Calculated properties

Within rev-vdW-DF2, CH₃N(C)CHCN(CH₂)CH₃* → CH₃N(C)CHCN(CH)CH₃* + H* on Co(0001) (remark: not checked against measurements) is found to have a reaction energy with each species adsorbed separately of -0.18 eV.
Within LC-ωPBE, an N dangling bond (backed by two Ga and one Al) near the interface of Si₃N₄ on the polar faces of Al₀.₂₅Ga₀.₇₅N (0.9 Å into the Al0.25Ga0.75N from interface 2, the N face, (000-1), of Al0.25Ga0.75N against Si3N4, total charge 0, reaction: N• + H2 → N-H + H) (remark: one path at one site in one model; the released atom ends up bonded, not free; an end point may not be fully relaxed; more than one step, with one saddle converged; not checked against measurements) is found to have an ETS − EIS of 0.37 eV.
The reaction SiH4 → SiH3* + H* on bare Si(100) in the p(2×2) buckled-dimer reconstruction (surface cell area 1.18 nm²) was studied in HSE06-D3(BJ)//r2SCAN+rVV10 (remark: not checked against measurements), where its ΔE, separated reactants → adsorbed products equals -2.28 eV.
The reaction Mo(NMe2)4 → C8H23MoN4* + H* (by C-H scission; Mo(NMe2)4 = tetrakis(dimethylamido)molybdenum) at a full inhibitor layer of butanethiol (bound by BuSH → C4H9* + S* + ½ H2; 2.7 per nm²), less one molecule per cell, on W (110), bare (surface cell area 1.48 nm²) was studied in r2SCAN+rVV10 (remark: an unconfirmed saddle), where its transition-state Bader charge of the reacting W atom equals 0.24 e, its transition-state Bader charge of the reacting C atom equals 0.15 e and its transition-state Bader charge of the reacting H atom equals -0.17 e.
Within r2SCAN+rVV10, a freestanding ZrO₂ membrane with (101) faces and 6 cation layers, derived from the tetragonal P42/nmc polymorph (bare surfaces, 1 × 2 lateral supercell, indices for lattice parameters 3.6, 3.6 and 5.2 Å) (remark: not checked against measurements) is found to have an interlayer spacing between cation layers 1 and 2 (numbered from the surface, averaged over both faces) of 2.915 Å, an interlayer spacing between cation layers 2 and 3 (numbered from the surface, averaged over both faces) of 2.952 Å and an interlayer spacing between cation layers 3 and 4 (numbered from the surface, averaged over both faces) of 2.951 Å.
Within ωB97M-V/C-PCM//B3LYP-D4, Sc-N bond breaking by HF(aq) plus H₃O⁺(aq) in ScN modeled as a Sc(OH)₂(H₂O)-NHSc(OH)₂(H₂O) cluster (reactants plus 3 explicit H2O, preformed etchant complex conc. 1 M, incoming group attaches to the metal first) (remark: this method missed its lab check; no saddle was found, so a constrained structure stands in for it; includes the metal's uptake of water; the metal may hold too few waters; forms with a further bridge, which can be much lower, were left out) is found to have a free energy of the second transition state (Sc–N bond breaking) relative to the isolated reactants at 25 °C of -137.1 kJ mol⁻¹.
Within DD-PBE0, N on O's site in amorphous Ga-Zn oxide (Ga:Zn = 1:1) (at an O site originally bonded to Ga at 1.91 Å, Zn at 1.98 Å, Zn at 2.00 Å, Zn at 2.02 Å) (remark: a learned potential made the glass; not checked against measurements, and a related check on crystals missed; one site in one model) is found to have a (−/+) charge transition level below the CBM of 1.40 eV and a (−/+) charge transition level above the VBM of 2.41 eV.
Within HSE06 on r2SCAN geometries, an O atom (neighbours Zn at 1.96 Å (which has 4 O), Zn at 1.99 Å (4 O), Zn at 2.04 Å (4 O), Zn at 2.07 Å (4 O); 2.34 Å from the defect) at interstitial H (charge 0; as H on metal; nearest metals Zn at 1.7 Å, Zn at 2.0 Å, Zn at 2.5 Å, In at 2.6 Å and Zn at 3.0 Å) in amorphous In-Ga-Zn oxide (In:Ga:Zn = 5:1:6) (remark: a learned potential made the glass; the structure isn't a minimum in HSE06; this form is never the stable one in HSE06) is found to have a ¹⁷O a_iso of -35.0 MHz, a principal ¹⁷O HFCC (smallest in magnitude) of 0.0 MHz, a ¹⁷O hyperfine tensor eigenvalue of second-largest magnitude of -1.0 MHz and a ¹⁷O hyperfine principal value (largest in magnitude) of -105 MHz.
F adatom on Ir(111) was studied in rev-vdW-DF2 (remark: this method missed its lab check on binding energies), where its ΔG_ads (harmonic approximation, 200 °C, 10 Pa) equals -2.65 eV, its ΔG_ads (harmonic approximation, 300 °C, 10 Pa) equals -2.44 eV and its ΔG_ads (harmonic approximation, 400 °C, 10 Pa) equals -2.24 eV.
Within r2SCAN-D4/SMD//B3LYP-D4, aqueous-phase Si–H bond breaking induced by HF₂⁻ in the Si(GeH₃)F₂–H cluster representing SiGe (3 additional explicit water molecules, 1 M etchant, associative mechanism) (remark: this method missed its lab check) is found to have a free energy of activation ΔG_act (25 °C, max. rise from reactants or any prior minimum) of 25.4 kJ mol⁻¹ and a base-10 logarithm of the per-bond Eyring rate in s⁻¹ at 25 °C and an etchant concentration of 1 mol L⁻¹ of 8.3.
Within HSE06 on r2SCAN+rVV10 geometries, AlN:Gd (33.3 cat%), layered hexagonal structure with the layers fixed flat (lattice-matched in plane to wurtzite (0001), biaxially strained by +2%, one SQS supercell (Al₃₂Gd₁₆N₄₈)) (remark: not checked against measurements; 4f levels left out) is found to have a valence band maximum relative to that of the wurtzite film, aligned at the anions of 0.68 eV and a bottom of the conduction band relative to that in the wurtzite film after aligning at the anion sites of -0.41 eV.
Within PBE0-D3(BJ), the gas-phase reaction Zn(SH)2 → Zn(SH) + SH (remark: not checked against measurements) is found to have a bond dissociation energy at 298 K (as an enthalpy) of 343.6 kJ mol⁻¹ and a ΔrS(298 K, 1 bar) of 145 J/(mol K).
the Σ3 (112)[1-10] symmetric tilt grain boundary in bcc Mo (T = 0 K, tension ⊥ GB, fixed transverse cell, 20-site bicrystal, min. width 2.7 Å, GB–GB distance 13 Å, E_cut = 450 eV) was studied in RPBE (remark: not checked against measurements; usually a few % past an instability), where its ideal tensile strength (maximum normal stress) equals 36.7 GPa.
Within r2SCAN ΔSCF on r2SCAN+rVV10 geometries, an F atom (bonded to Hf; accepting an H bond from N; F-Hf 1.98 Å; one of 3 alike) of intact adsorbed HfF4 on a-Si₃N₄ surface at coverages of 4.3 nm⁻² for NH₂ and 4.3 nm⁻² for NH (adsorbate coverage of 0.86 per nm²) (remark: not checked against measurements; one small patch, and a learned potential made the glass; the surface is metastable, as it has a lower form) is found to have a chemical shift ΔEb of the fluorine 1s binding energy relative to fluorine bonded to hafnium in HfF₄ vapour of -4.19 eV, an initial-state F 1s chemical shift referenced to Hf-bonded F in the free HfF₄ molecule of -2.74 eV and a F 1s BE shift due to final-state effects, referenced to F bound to Hf in HfF₄ vapor of -1.45 eV.
A surface O atom (bonded to 2 Hf, and to O of the adsorbate; 2.2 Å below the adsorbate-free surface's top heavy atom) beside adsorbed atomic O on a-HfO₂ functionalized with OH at 6.7 groups/nm² (adsorbate coverage of 0.84 per nm²) was studied in r2SCAN on r2SCAN+rVV10 geometries (remark: one small patch, and a learned potential made the glass; a bond of the surface opens), where its ground-state QTAIM charge of O equals -0.70 e.
the aqueous cleavage of the Ge-H bond of GeH(SiH3)F-H (a cluster model of SiGe) by water (3 further explicit waters, in pure water, associative path) was studied in LC-ωPBE-D3(BJ)/SMD//B3LYP-D4 (remark: this method missed its lab check; no saddle was found, so a constrained structure stands in for it), where its G_rel of the 1st TS (forming Ge–O bond, 25 °C, zero at separated reactants) equals 22.1 kJ mol⁻¹.
Within ωB97X-D3(BJ), the gas-phase protolysis Ti(N(CH3)2)4 + N2H4 → Ti(N(CH3)2)3(NH2NH) + HN(CH3)2 is found to have a reaction entropy ΔSr (298 K, 1 bar) of 11.5 J/(mol K) and a ZPE correction to ΔH_rxn of 1.6 kJ mol⁻¹.
The reaction BH3(g) → BH2* + H* (dissociative adsorption) at the two atoms of one dimer (bare Ge and bare Ge) on clean 2×1 surface of pseudomorphic Ge₀.₈₇₅Sn₀.₁₂₅(001) with the Ge in-plane lattice parameter (in-plane strain −1.9%) (2.56 nm² supercell) was studied in RPBE//r2SCAN+rVV10 (remark: not checked against measurements; one random arrangement of the alloy), where its binding energy before reaction (negative if bound) equals -0.87 eV.
Within ωB97M-V//PBE0-D3(BJ), the gas-phase reaction Se(NHMe)2 → SeH(NHMe) + HN=CH2 (remark: not checked against measurements) is found to have a ΔH_rxn at 298 K of 67.9 kJ mol⁻¹, a ΔG_rxn at 298 K and 1 bar of 17 kJ mol⁻¹, a ΔG_rxn at 500 K and 1 bar of -18 kJ mol⁻¹ and a ΔG_rxn at 700 K and 1 bar of -52 kJ mol⁻¹.
An O atom (bonded to 2 Ga and 1 Zn; 3.50 Å from the defect) at interstitial H (charge -1; as a hydroxyl; nearest metals Zn at 2.3 Å, Ga at 2.4 Å, Zn at 2.6 Å, Ga at 2.7 Å and Zn at 2.7 Å) in InGaZnO₄ in the amorphous state was studied in HSE06 on r2SCAN geometries (remark: such values missed their lab check; a learned potential made the glass; the structure isn't a minimum in HSE06; it may ionize in a larger cell; metals trap two of the electrons, and in HSE06 such forms are almost never as stable as charge +1; includes a lasting rearrangement of the glass), where its NQCC C_Q for ¹⁷O equals 5.12 MHz.
Within rev-vdW-DF2, substitutional Pt on the Mo site in freestanding 2H-MoS₂ monolayer (remark: not checked against measurements) is found to have a ΔEf(q = 0) with μ_Pt from fcc Pt and μ_Mo from bcc Mo of 5.01 eV.
Within r2SCAN meta-GGA, interstitial O in TiAl₃ (I4/mmm) (another low-lying interstitial site, oxygen adjacent to 3 aluminum and 1 titanium atoms, 1.61 Å from the nearest aluminum position in the perfect crystal) (remark: rough, from a coarse k-mesh) is found to have a relaxation volume of 10.0 Å3.
Within transition-state theory on CCSD(T)//PBE0-D3(BJ), the gas-phase reaction Ga(iPr)3 + HF → Ga(iPr)2F + C3H8 (remark: not checked against measurements; the barrier from the reactants' complex may be much higher) is found to have a log10 of the effective first-order rate constant in s⁻¹ for 100 Pa of coreactant at 200 °C of 0.7, a log10 of the effective first-order rate constant in s⁻¹ for 100 Pa of coreactant at 300 °C of 1.1 and a log10 of the effective first-order rate constant in s⁻¹ for 100 Pa of coreactant at 400 °C of 1.4.
Within r2SCAN meta-GGA, a Zn atom (bonded to 5 O; 2.75 Å from the defect) at interstitial H (charge -1; as H on metal; nearest metals Zn at 1.7 Å, Zn at 1.7 Å, Zn at 1.8 Å, Zn at 2.8 Å and In at 3.2 Å) in amorphous In-Zn oxide (In:Zn = 1:2) (remark: not checked against measurements; a learned potential made the glass; it may ionize in a larger cell; usually not the lowest form at this charge; without the cell's charged background, about 0.2 eV higher per unit of positive charge; with the core hole its sign may differ) is found to have an initial-state Zn 1s core-level shift (CLS) from the mean Zn binding energy in the defect-free film of -0.04 eV and a change in the atom's initial-state Zn 1s binding energy on introducing the defect of -0.03 eV.